La4Au2Ag3 (P-3m1) | GGA-PBEsol | heat of formation -0.44 eV/atom
Y2Au4Zn5 (Fmmm, orthorhombic), neutral gold-on-zinc antisite (site 3 of 3), 33-atom simulation cell, with respect to the elemental phases | r2SCAN+SOC (remark: doubtful: it includes the strain energy of another functional's geometry) | E_f 0.25 eV
Ag2NiAlTe4 (C2, monoclinic) | PET-OMat-S (machine-learned potential) | atomic volume 29.3 Å^3/atom
BaCaCo5Ge4 (Cm, monoclinic) | PET-OMat-S (machine-learned potential) | shear modulus (VRH average) 29.72 GPa | polycrystalline Young's modulus (Hill) 75.63 GPa | Γ-point frequency of the computational cell's topmost phonon branch 349.0 cm^-1 | Ba2Co5Ge4–Ca2Co5Ge4 mixing energy (C2/m endmembers as reference) 24.03 meV per atom | Poisson's ratio (Voigt–Reuss–Hill average) 0.272 | polycrystalline P-wave velocity 3.863 km/s
YFe4As2 (P42/mnm), (100) surface, 3.6 Å film | GGA-PBEsol | calculated E_g 0.00 eV
BaScAuS3 (Cmcm, orthorhombic), (110) facet, film thickness 11.3 Å | HSE | IP 5.60 eV
AuSnSb (P213, cubic), (001) facet, film thickness 13.3 Å | WC (remark: doubtful: it includes the strain energy of another functional's geometry) | γ_surf 0.58 J/m^2
Pd2P (Fm-3m, cubic), copper dopant on a palladium site, sublattice concentration 1/16 | GGA-PBEsol | substitution energy E_sub 0.57 eV